Q: What does optB88-vdW//rev-vdW-DF2 give for CH₃CH(CH₃)OH(ads) → CH₃CH(CH₂)OH(ads) + H(ads) on Ru(0001) at a CH₂CHCH₂ precoverage of 2.9 nm⁻² (slab area 1.02 × 10⁻¹⁴ cm² per cell) (remark: the same calculation in rev-vdW-DF2 missed its lab check on clean surfaces' barriers; it binds differently on the clean surface)?
A: The change in transition-state energy from the clean surface, with both energies relative to the gas is 0.41 eV.

Q: What does RPBE//rev-vdW-DF2 give for the surface reaction CH₃CH₂OH* → CH₃CHOH* + H* on the (111) face of rhodium at an initial methylcyclopentadienyl (MeCp) coverage of 1.9 nm⁻² (slab area 1.57 × 10⁻¹⁴ cm² per cell) (remark: it binds differently on the clean surface; the clean surface's cell may differ in width)?
A: The change in transition-state energy from the clean surface, with both energies relative to the gas is 0.32 eV.

Task: estimate the rev-vdW-DF2 result for the reaction Mo((CH3)3CN)2(N(CH3)2)2* → Mo((CH3)3CN)(N(CH3)2)2* + (CH3)3CN* on Mo(321) precovered with 1.8 (CH3)3CN per nm² (slab area 1.67 × 10⁻¹⁴ cm² per cell) (remark: this method missed its lab check on clean surfaces' barriers; the clean surface's value is doubtful).
Answer: change in transition-state energy from the clean surface, with both energies relative to the gas 1.43 eV